DFT-r2SCAN predicts that Ni2HfGa in Fm-3m has a N(E$_F$) of 0.68 per eV per atom.
DFT-r2SCAN gives SrPd2Ag10 in Fmmm a N(E$_F$) of 0.30 per eV per atom.
r2SCAN+rVV10 gives TbSb in Fm-3m a N(E$_F$) of 0.12 per eV per atom.
r2SCAN+rVV10 predicts that rocksalt LaSe has a N(E$_F$) of 0.62 per eV per atom.
DFT-r2SCAN gives Pt$_5$MnAs in P4/mmm a N(E$_F$) of 0.40 per eV per atom.
r2SCAN+rVV10 gives Ca$_2$N in R-3m a N(E$_F$) of 0.27 per eV per atom.
DFT-r2SCAN gives NiYGe in Pnma a N(E$_F$) of 0.54 per eV per atom.
r2SCAN+rVV10 predicts that PdGe3Te4 in Imm2 has a N(E$_F$) of 0.27 per eV per atom.
DFT-r2SCAN predicts that IrRh$_3$Ca$_2$ in P6$_3$/mmc has a N(E$_F$) of 0.62 per eV per atom.
DFT-r2SCAN gives Pd$_3$Ca$_2$As in R-3m a N(E$_F$) of 0.40 per eV per atom.
DFT-r2SCAN predicts that post-perovskite RhCaO$_3$ has a N(E$_F$) of 0.30 per eV per atom.
DFT-r2SCAN predicts that IrAg$_2$KF$_8$ in P2/m has a N(E$_F$) of 0.13 per eV per atom.
DFT-r2SCAN gives Pt$_3$PdSb$_2$ in C2/m a N(E$_F$) of 0.34 per eV per atom.
DFT-r2SCAN gives Ac2AgAu3 in Pmm2 a N(E$_F$) of 0.55 per eV per atom.
DFT-r2SCAN gives ZnPd$_8$Ca$_3$ in R3m a N(E$_F$) of 0.61 per eV per atom.
r2SCAN+rVV10 predicts that PdNTe in P21/c has a N(E$_F$) of 0.24 per eV per atom.